crystal & symmetry & case & functional & remark & result \\
\hline
CH2CNC adsorbed on Ru(0001) with a precoverage of 7.9 CH nm⁻² & - & lateral cell area: 1.02 nm² & rev-vdW-DF2 & the layer rearranges into a lower form than its reference & q_Bader(ads) -0.88 e; adsorbate-induced work function change 0.03 eV; highest adsorbate normal-mode frequency (harmonic approximation) 3071 cm^-1 \\
HfO2 & Pca21 & interstitial H next to interstitial O, in its lowest form at each charge & r2SCAN & not checked against measurements & (+/−) CTL above the VBM 1.15 eV; ∂(ε(+1/-1) − E_VBM)/∂P 4 meV/GPa; linear pressure coefficient of E_CBM − ε(+1/-1) 7 meV/GPa \\
a-InGaZnO4 at a low density of 4.75 g/cm³ & - & O atom (bonded to 2 In, 1 Ga and 1 Zn; 2.85 Å from the defect) at an O vacancy (charge 0; the missing O was bonded to 2 In, 1 Ga and 1 Zn; nearest metals Zn at 1.8 Å, Ga at 1.9 Å, In at 2.6 Å, In at 2.6 Å and Ga at 3.3 Å) & LAK on r2SCAN geometries & such values missed their lab check; a learned potential made the glass & ¹⁷O quadrupole coupling constant (C_Q) 2.67 MHz \\
α-quartz SiO2 & P3221 & Mg on Si's site next to N on O's site, charge +1, spin 1, about C1 symmetry, nucleus: Mg with 4 O at 1.84 to 2.19 Å, part of the defect, 3.49 Å from the atom with the most spin & r2SCAN on HSE06 geometries & - & C_Q(²⁵Mg) 22.3 MHz; N↑ − N↓ in the atom's Voronoi cell 0.000 electrons \\